First-principles data

r2SCAN+rVV10 on r2SCAN geometries predicts that an extra La atom in amorphous SiO2 (mean over cells' lowest sites) (remark: not checked against measurements; a learned potential made the glass) has a transition level ε(+3/+1) measured from the VBM of 2.49 eV and a transition level ε(+1/0) measured from the VBM of 4.76 eV.